Computed values

Formula & Symmetry & Case & Theory & Remark & Result \\
\hline
Ra$_2$Sn & Fm$\bar{3}$m, no. 225 & (311) face, 10.2 Å thick & r²SCAN & - & work function Φ 2.33 eV \\
Pt$_2$Ni$_2$GeSi & P4mm, no. 99 & - & r²SCAN & - & unit-cell parameter a 3.592 Å; c 6.094 Å \\
Bi$_2$S$_3$O$_{12}$ & C2/c, no. 15 & - & GW (G₀W₀@r2SCAN) & - & computed maximum gap around the Fermi energy 6.838 eV; computed ε(lowest unoccupied) − ε(highest occupied) 6.838 eV \\
AgCu$_{19}$ & P$\bar{1}$, no. 2 & neutral missing Cu atom (site 3 of 10), supercell of 40 atoms, under silver-rich conditions & SOGGA11 & doubtful: it includes the strain energy of another functional's geometry & energy of formation 0.55 eV \\
InAl$_3$As$_2$Sb$_2$ & Cm, no. 8 & - & PET-OMat-S (machine-learned potential) & - & Debye temperature derived from elastic moduli 277.3 K \\
ScAlGe & I4/mmm, no. 139 & (001) face, 13.7 Å thick & r²SCAN & - & average nearest-neighbor distance ⟨d$_{NN}$⟩ 2.766 Å; film thickness measured between the outermost atomic centers 11.01 Å; shortest nearest-neighbor distance 2.751 Å \\
K$_2$FeGeTe$_4$ & I$\bar{4}$2m, no. 121 & Cu atom occupying a Fe lattice site, 1 out of 4 & HSE & - & cell spin magnetic moment 13 Bohr magnetons; max. atomic spin moment m$_s$ 3.865 Bohr magnetons \\
VFePt$_2$ & P4/mmm, no. 123 & - & DFT-LDA & doubtful & electronic DOS in a window of about ±0.4 eV centered on the Fermi energy 0.874 states/eV per atom; spin polarisation near the Fermi level -60.53 %; max. atomic spin moment m$_s$ 2.055 Bohr magnetons \\
Ta$_5$Al$_3$ & Fmmm, no. 69 & Sn atom occupying a Ta lattice site (14-fold site), 1 out of 20 & MS0 & doubtful: it includes the strain energy of another functional's geometry & substitution energy E$_{sub}$ 0.91 eV \\
HgO & P3221 & Bi substituting for Hg, 1 in 12 & r2SCAN+rVV10 & doubtful & substitution energy E$_{sub}$ -0.76 eV \\
ZnMoO4 & P2/c & Pd substituting for Zn, 1 in 4 & BEEF-vdW & doubtful: it includes the strain energy of another functional's geometry & substitution energy E$_{sub}$ 3.12 eV \\
CdHg$_2$S$_3$ & I$\bar{4}$m2, no. 119 & (100) face, 4.1 Å thick & HSE & - & computed minimum direct band gap 2.277 eV \\